First-principles data

r²SCAN run on Al2BAs3 (I-4m2), -1.5% biaxial strain in the (001) plane finished: E_strain = 4.426 meV atom⁻¹, mean in-plane stress σ∥ (positive = tensile) = -2.442 GPa
PBEsol+DMFT run on Mg2NiN2 (C2/m), +3% biaxial strain in the (001) plane, other dimensions held finished: largest local d moment surviving at long times in the paramagnet = 0.061 μB, largest instantaneous d-shell magnetic moment = 1.058 μB, quasiparticle mass enhancement = 1.270
r²SCAN+rVV10 run on CuPbAsO4 (P-1) finished: average volume per atom = 14.7 A^3/atom
rVV10 run on beta-selenium dioxide, +1.6% biaxial strain in the (001) plane, other dimensions held finished: E_strain = 2.058 meV atom⁻¹, mean in-plane stress σ∥ (positive = tensile) = 1.344 GPa
HSE06 run on Co2NiMgN (P4/mmm) (remark: doubtful: the cell isn't fully relaxed) finished: average volume per atom = 11.0 A^3/atom
PET-OMAD-S (machine-learned potential) run on bismuth gallium fluoride BiGaF6 (R-3), -0.5% biaxial strain in the (11-20) plane (remark: without LO-TO splitting) finished: ω_max(Γ) = 574 1/cm
SCAN run on copper tin phosphide CuSnP2 (I-42d) finished: average DOS within approximately ±0.2 eV of the Fermi level = 0.492 states/eV per atom
AM05 run on Sc3ZnAl2 (P4/mmm) finished: average volume per atom = 18.6 A^3/atom
rVV10 run on 1T-VSe2 (P-3m1), +4.5% shear strain between [1-100] and [11-20] (remark: without LO-TO splitting) finished: ω_max(Γ) = 308 1/cm
GGA-PBEsol run on carbon (C) (Fd-3m), -1.2% uniaxial strain along [111] finished: lowest ω_opt(Γ) (< 0 if imaginary) = 1309 1/cm, mean high-frequency relative permittivity = 5.782, directionally averaged long-wavelength refractive index = 2.405, birefringence n∥ − n⊥ relative to the optic axis = -0.027; vs experiment: unstrained C (diamond, Fd-3m): electronic permittivity = 5.5 (300 K), refractive index = 2.4195 (at 589 nm); unstrained C (graphite, P63/mmc): size of the birefringence = 0.5 (single crystal)
GGA-PBEsol run on TiVGe (P4/nmm), +3.6% shear strain between [001] and [110] finished: average DOS within approximately ±0.2 eV of the Fermi level = 0.545 states/eV per atom, Drude plasma energy ħω_p averaged over directions = 3.738 eV, direction-averaged ρλ = 13.74 10⁻¹⁶ Ω m², E_strain = 5.441 meV atom⁻¹, τ = 3.289 GPa
HSE06 run on AlB2-type HfB2 (P6/mmm) finished: lowest ω_opt(Γ) (< 0 if imaginary) = 455.8 1/cm